[r2SCAN on r2SCAN+rVV10 geometries] α-cristobalite SiO2 (101) with silanol number αOH = 4.9 nm⁻² (single silanols), N atom (in C6H17HfN2O2; bonded to 2 C and Hf; one of 2 alike) of the adsorbed product of the step O-Hf(NEtMe)3* + H2O2 → O-Hf(NEtMe)2(OOH)* + HNEtMe (earlier: Hf(NEtMe)4 binds at O-H and loses NEtMe as HNEtMe), adsorbate coverage of 0.61 per nm² (remark: the product may have lower forms): N Bader charge (ground state) = -1.29 e, atoms-in-molecules (AIM) charge on N with the core vacancy present and its charge counted = -1.19 e, extra electrons in the adsorbate's Bader volumes with the core hole relative to the ground state (overestimate of charge transfer) = 0.12, peak-to-peak variation of the initial-state nitrogen 1s shift among like atoms = 0.22 eV
[r2SCAN on r2SCAN+rVV10 geometries] bare NiAl(110), N atom (bonded to 2 C and Hf; one of 2 alike) of intact adsorbed Hf(NMe2)4, coverage 1.08 per nm²: N Bader charge (ground state) = -1.28 e
[r2SCAN] NiSi (nickel silicide) [Pnma], nitrogen interstitial (N_i), N at its preferred site, with 2 Si and 3 Ni in its coordination shell: N Bader charge = -1.94 e, N Bader volume = 10.6 Å³
[r2SCAN on r2SCAN+rVV10 geometries] pristine hexagonal La2O3(0001), N atom (in C2H6N; bonded to 2 C, and to 2 La of the surface) of the adsorbed product of the step Hf(NMe2)4 → Hf(NMe2)3* + NMe2*, adsorbate coverage of 0.83 per nm² (remark: the product may have lower forms; a little less sure, as it converged slowly): atoms-in-molecules (AIM) charge on N with the core vacancy present and its charge counted = -1.21 e, extra electrons in the adsorbate's Bader volumes with the core hole relative to the ground state (overestimate of charge transfer) = 0.19
[r2SCAN] β-Si3N4 [P6_3/m], arsenic substitutional on silicon (As_Si), charge -1, atom: N with 2 Si at 1.62 Å, 1.8 Å from the defect: net Bader charge on N in the ground state = -2.21 e, Bader charge difference Δq of N (defective minus pristine crystal) = 0.10 e
[r2SCAN] 4H-SiC [P63mc], interstitial C next to interstitial N, 4H polytype, charge -1, on the C site with 4 Si at 1.89 Å, atom: N with 1 C at 1.45 Å and 2 Si at 1.65 to 1.71 Å, part of the defect: net Bader charge on N in the ground state = -1.98 e
[r2SCAN on r2SCAN+rVV10 geometries] (2×2) phase of fcc-site O on Ir(111) at 1/4 ML coverage, N atom (bonded to 2 H and N; donating an H bond to O) of intact adsorbed N2H4, adsorbate coverage of 0.98 per nm²: N Bader charge (ground state) = -0.78 e, atoms-in-molecules (AIM) charge on N with the core vacancy present and its charge counted = -0.96 e, extra electrons in the adsorbate's Bader volumes with the core hole relative to the ground state (overestimate of charge transfer) = 0.45
[r2SCAN] wurtzite GaN [P6_3mc], hydrogen–zinc complex (H_i–Zn_Ga), charge 0, atom: N with 3 Ga at 1.91 to 1.95 Å and 1 Zn at 1.94 Å, 1.9 Å from the defect: net Bader charge on N in the ground state = -1.60 e, Bader charge difference Δq of N (defective minus pristine crystal) = 0.01 e
[r2SCAN] CuAl2 [I4/mcm], interstitial N, most stable site, N next to 4 Al: N Bader charge = -2.42 e, N Bader volume = 15.5 Å³
[r2SCAN on r2SCAN+rVV10 geometries] bare α-Al2O3(0001), N atom (in C9H24HfN3; bonded to 2 C and Hf, and to Al of the surface; one of 2 alike) of the adsorbed product of the step Hf(NEtMe)4 → Hf(NEtMe)3* + NEtMe*, coverage 0.73 per nm² (remark: the product may have lower forms): N Bader charge (ground state) = -1.45 e, atoms-in-molecules (AIM) charge on N with the core vacancy present and its charge counted = -1.29 e, extra electrons in the adsorbate's Bader volumes with the core hole relative to the ground state (overestimate of charge transfer) = 0.18
[r2SCAN] wurtzite AlN [P63mc], Tc on Al's site, charge 0, atom: N with 4 Al at 1.91 to 1.95 Å, 2.6 Å from the defect: net Bader charge on N in the ground state = -2.36 e, Bader charge difference Δq of N (defective minus pristine crystal) = 0.04 e
[r2SCAN on r2SCAN+rVV10 geometries] gaseous (bis(trimethylsilyl)amido)diethylindium (InEt2(hmds)), N atom (bonded to 2 Si and In), free gas-phase molecule: N Bader charge (ground state) = -2.12 e, atoms-in-molecules (AIM) charge on N with the core vacancy present and its charge counted = -1.62 e
[r2SCAN on r2SCAN+rVV10 geometries] bare Mo(110), N atom (bonded to 2 C, and to Mo of the surface) of intact adsorbed 1,2,4-triazole, coverage 0.89 per nm²: N Bader charge (ground state) = -1.21 e, atoms-in-molecules (AIM) charge on N with the core vacancy present and its charge counted = -1.19 e, extra electrons in the adsorbate's Bader volumes with the core hole relative to the ground state (overestimate of charge transfer) = 0.82
[r2SCAN] BN [F-43m], hydrogen interstitial (H_i), in the q = +1 charge state: average Bader charge of 2 N atoms 2.7 Å from the defect center = -2.19 e, net Bader charge of one boron atom located 2.7 Å from the centre of the defect = 2.20 e, net Bader charge of one boron atom located 3.2 Å from the centre of the defect = 2.19 e
[r2SCAN on r2SCAN+rVV10 geometries] O/TiN(111) (1 ML in bulk-continuation N sites, 1/3 of the O present as OH), N atom (in C6H18HfN3; bonded to 2 C and Hf; one of 3 alike) of the adsorbed product of the step O-H* + Hf(NMe2)4 → O-Hf(NMe2)3* + HNMe2, adsorbate coverage of 1.08 per nm² (remark: an idealized termination; the product may have lower forms; the hole is probably overscreened in this small cell): atoms-in-molecules (AIM) charge on N with the core vacancy present and its charge counted = -1.19 e, extra electrons in the adsorbate's Bader volumes with the core hole relative to the ground state (overestimate of charge transfer) = 0.34
[r2SCAN on r2SCAN+rVV10 geometries] H–Si(100)(2×1) with one Si–H bond per dimer atom, N atom (in N2, which has no bond to the surface; bonded to N; one of 2 alike) of reacted N2O (split into N2 (with no bond to the surface) and O (on Si)), adsorbate coverage of 0.85 per nm² (remark: other products may be lower): N Bader charge (ground state) = -0.18 e
[r2SCAN on r2SCAN+rVV10 geometries] (0001) surface of ruthenium with every fcc hollow occupied by one hydrogen atom, N atom (bonded to H, 2 C and Hf) of intact adsorbed Hf(NMe2)4, adsorbate coverage of 0.99 per nm² (remark: partly dissociated, with a bond stretched by over 18%; a bond of the surface opens): N Bader charge (ground state) = -1.21 e, atoms-in-molecules (AIM) charge on N with the core vacancy present and its charge counted = -1.24 e, extra electrons in the adsorbate's Bader volumes with the core hole relative to the ground state (overestimate of charge transfer) = 0.50
[r2SCAN on r2SCAN+rVV10 geometries] bare CoSi2(111), ending in a Si-Co-Si trilayer, N atom (bonded to N) of intact adsorbed N2, coverage 0.91 per nm²: N Bader charge (ground state) = 0.29 e, atoms-in-molecules (AIM) charge on N with the core vacancy present and its charge counted = -0.59 e, extra electrons in the adsorbate's Bader volumes with the core hole relative to the ground state (overestimate of charge transfer) = 0.99
[r2SCAN on r2SCAN+rVV10 geometries] hydroxylated (111) surface of bixbyite-type In2O3 with a bridging OH coverage of 3.4 nm⁻², N atom (in C9H24HfN3; bonded to 2 C and Hf) of the adsorbed product of the step O-H* + Hf(NEtMe)4 → O-Hf(NEtMe)3* + HNEtMe, adsorbate coverage of 0.56 per nm² (remark: the product may have lower forms): N Bader charge (ground state) = -1.28 e, atoms-in-molecules (AIM) charge on N with the core vacancy present and its charge counted = -1.20 e, extra electrons in the adsorbate's Bader volumes with the core hole relative to the ground state (overestimate of charge transfer) = 0.21
[r2SCAN] monoclinic Ga2O3, nitrogen–nitrogen complex (N_O–N_O), charge +2, on the O site with 3 Ga at 1.84 to 1.94 Å, atom: N with 1 N at 1.25 Å and 2 Ga at 1.99 to 2.18 Å, part of the defect: net Bader charge on N in the ground state = -0.57 e
[r2SCAN] Al2O3 (amorphous) contacted on both sides by TiN(001), N atom (bonded to 6 Ti at 2.11 to 2.13 Å; 4.2 Å into the electrode from the electrode's outer plane) in a stack (remark: one small model of the interface; the stack has a lower, rebuilt form): N Bader charge (ground state) = -1.82 e
[r2SCAN on r2SCAN+rVV10 geometries] clean amorphous InGaZnO4 surface, N atom (bonded to 2 C and Ti, and to Ga of the surface) of intact adsorbed Ti(NMe2)4, adsorbate coverage of 0.86 per nm² (remark: one small patch, and a learned potential made the glass; at best metastable, as a reacted form is lower): N Bader charge (ground state) = -1.25 e, atoms-in-molecules (AIM) charge on N with the core vacancy present and its charge counted = -1.21 e, extra electrons in the adsorbate's Bader volumes with the core hole relative to the ground state (overestimate of charge transfer) = 0.24
[r2SCAN on r2SCAN+rVV10 geometries] gaseous (3-dimethylaminopropyl)dimethylindium (InMe2(dmp)), N atom (bonded to 3 C and In), isolated molecule: N Bader charge (ground state) = -1.15 e, atoms-in-molecules (AIM) charge on N with the core vacancy present and its charge counted = -1.15 e
[RPBE] Ni [Fm-3m], nitrogen hopping between interstitial positions, FM, at the highest saddle point for 3D diffusion, N coordinated by 4 Ni: N Bader charge = -0.92 e, N Bader volume = 7.8 Å³, magnetic moment on the N atom = 0.01 Bohr magnetons, total magnetic moment change ΔM with respect to the pristine host = -2.9 Bohr magnetons